DFT results

Compound; Symmetry; Case; Method; Result
KRb2As; P6_3/mmc; -; PBEsol; electronic density of states near the Fermi level (within about 0.4 eV) 0.776 states/eV per atom
Rh2MnSc; Fm-3m; -; PBEsol; total magnetic moment per atom 1.07 μ_B/atom
CrMo3B4; Cm; -; RPA@r2SCAN; ΔH_f -0.48 eV atom⁻¹
SnYMg14; Amm2; neutral interstitial carbon, 32-atom supercell, referenced to the pure elements; r²SCAN; ΔE_f 0.16 eV